[DFT (r2SCAN)] intermetallic MnSn (space group P2₁3), on the lattice of MnGe: ⟨dNN⟩ = 2.493 Å, average distance from the Sn site to its 13 nearest neighbors = 2.756 Å
[vdW-DF-cx] Rb2KAu3Bi2 (space group R-3m): conduction-band effective mass = 0.21 m_e
[DFT-PBEsol] Zr₂SiGeO₈ (space group I-4): Voigt–Reuss–Hill shear modulus = 96.06 GPa, VRH-averaged elastic modulus E = 253.4 GPa, highest Γ-point phonon frequency of the simulation cell = 840.9 1/cm, mixing energy relative to ZrGeO₄ and ZrSiO₄ in the I41/a structure = 4.721 meV per atom, Poisson's ratio (Voigt–Reuss–Hill average) = 0.319, polycrystalline longitudinal sound velocity = 8.009 km s⁻¹
[HSE03] intermetallic MgTi₅ (space group P-6m2), at 10 GPa: softest optical mode frequency at q = 0 (negative if unstable) = 53.69 1/cm
[hybrid DFT (HSE06)] InAl₃P₂Sb₂ (space group Cm): heat of formation = -0.4 eV per atom
[SevenNet-0 (machine-learned potential)] Ba₄Sr₂ZrO₈ (barium strontium zirconium oxide) (space group I4/mmm): heat of formation = -2.8 eV per atom
[DFT (r2SCAN)] CdHg₂SnTe₄ (cadmium mercury tin telluride) (space group I-4): heat of formation = -0.2 eV per atom
[PET-OMAD-S (machine-learned potential)] Ca₂SnSe₃ (calcium tin selenide) (space group P-3m1): bulk modulus B = 51 GPa
[DFT (r2SCAN)] intermetallic MoRu₃ (space group Pmmn): average volume per atom = 14 A^3/atom
[hybrid DFT (HSE06)] layered antiperovskite Li₇O₂Br₃ (space group I4/mmm): theoretical bandgap = 5.9 eV
[hybrid DFT (HSE06)] BeZn₃S₂Se₂ (space group Cmm2): theoretical bandgap = 3.3 eV
[DFT-PBEsol] intermetallic NbCu₂ (space group P6/mmm): Debye temperature derived from elastic moduli = 440.4 K
[DFT-PBEsol] Ti₂VIr₂CuGa₂ (space group P-4m2): heat of formation = -0.6 eV per atom
[hybrid DFT (HSE06)] Ga₂SbS₄ (space group I4/m), +1.6% biaxial strain in the (001) plane (remark: doubtful: a missing or small moment may come from starting with too little spin, or none): mean density of states in a window of roughly ±0.2 eV centred on EF = 0.688 states/eV per atom
[DFT-PBEsol] Sc₂LaSi₆ (scandium lanthanum silicide) (space group P6/mmm): second-order elastic constant C44 = 51.67 GPa, Poisson's ratio (Voigt–Reuss–Hill average) = 0.352, polycrystalline longitudinal sound velocity = 5.662 km s⁻¹, vt (polycrystal) = 2.705 km s⁻¹, Debye temperature derived from elastic moduli = 345.7 K
[hybrid DFT (HSE06)] ZnCrO3 (space group R-3): net magnetic moment μ = 0.4 μB per atom